[r²SCAN] Ir3Rh3Pt2Al8 (Fmm2), Fmm2 order with 43% unlike pairs: formation energy = -1.06 eV/atom
[GGA-PBEsol] Ta2W2Co (#139) (remark: not the ground state): formation energy = -0.06 eV/atom
[MACE-MPA-0 (machine-learned potential)] FeRh4ZnIn2 (#123): formation energy = -0.34 eV/atom
[PET-OMat-S (machine-learned potential)] GaAl3SbAs3 (#156): formation energy = -0.33 eV/atom
[rev-vdW-DF2] Sn2PtSe6 (C2/m): formation energy = -0.37 eV/atom
[HSE] ZrRhPdPt (Pmmm) (remark: doubtful: it includes the strain energy of another functional's geometry): formation energy = -1.05 eV/atom
[GGA-PBEsol] SrAlBi2 (#123): formation energy = -0.32 eV/atom
[LDA] CaCo2Si2 (#139) (remark: doubtful: it includes the strain energy of another functional's geometry): formation energy = -0.72 eV/atom
[LDA] C4H10F4GeS2 (#14): formation energy = -0.87 eV/atom
[LDA] Cu4In3Sn2Sb (#156) (remark: doubtful: it includes the strain energy of another functional's geometry): formation energy = 0.07 eV/atom
[optPBE-vdW] Ti4C3Bi (R-3m) (remark: doubtful: it includes the strain energy of another functional's geometry): formation energy = -0.76 eV/atom
[r²SCAN] ScMo2AlIn3 (#65), Cmmm-ordered, unlike-pair fraction 50%: formation energy = -0.08 eV/atom
[SOGGA] MoRuCoAl9 (#146) (remark: doubtful: it includes the strain energy of another functional's geometry): formation energy = -0.28 eV/atom
[GGA-PBEsol] B2SbAs (#8), Cm-ordered, unlike-pair fraction 56%: formation energy = 0.21 eV/atom
[PET-OMat-S (machine-learned potential)] Sb2GaP2As (#44): formation energy = 0.20 eV/atom
[RPA@PBEsol] MoSi3C4 (#42), Amm2 atomic arrangement (remark: doubtful: it includes the strain energy of another functional's geometry): formation energy = 0.22 eV/atom